Computed values

- H-covered GaP(001)-2×2, neutral Te atom on P's site, one H on each dimer, 1.18 nm² cell: r2SCAN+rVV10 (remark: includes a rearrangement of the surface) mean length of the Te atom's bonds to the host (in the top atomic layer (a covered site)) 2.70 Å